Computed values

r2SCAN on HSE06 geometries gives a pair made of Cu in an interstitial position and a S dopant on an O site (Cu(i)–S(O)) in baddeleyite-type hafnium oxide (charge +2, spin 1/2, on the O site with 3 Hf at a mean 2.08 Å, about C1 symmetry, nucleus: O with 1 Cu at 1.95 Å and 3 Hf at 2.14 to 2.18 Å, 1.95 Å from the atom with the most spin) a quadrupole coupling eQVzz/h of ¹⁷O of -3.21 MHz and a net spin on the atom (in its Voronoi cell) of 0.091 electrons.
r2SCAN on HSE06 geometries gives a pair made of a Ga dopant on a Hf site and a F dopant on an O site (Ga(Hf)–F(O)) in ordered Hf0.5Zr0.5O2 (Pc) (polar orthorhombic phase, Hf and Zr in alternate (001) planes, charge -1, spin 1/2, on the O site with 2 Hf and 1 Zr at a mean 2.11 Å, about C1 symmetry, nucleus: O with 1 Ga at 2.00 Å and 2 Zr at 2.01 to 2.12 Å, 2.0 Å from the atom with the most spin) (remark: this charge is never the stable one) a quadrupole coupling eQVzz/h of ¹⁷O of -2.43 MHz and a net spin on the atom (in its Voronoi cell) of 0.043 electrons.
r2SCAN on HSE06 geometries gives a pair made of a Zr dopant on an Al site and a Ga dopant on an Al site (Zr(Al)–Ga(Al)) in α-alumina (R-3c) (charge 0, spin 1/2, about C1 symmetry, nucleus: O with 2 Al at 1.82 to 1.86 Å, 1 Ga at 2.07 Å and 1 Zr at 2.19 Å, 2.19 Å from the atom with the most spin) (remark: this charge is never the stable one) a quadrupole coupling eQVzz/h of ¹⁷O of 2.78 MHz and a net spin on the atom (in its Voronoi cell) of 0.042 electrons.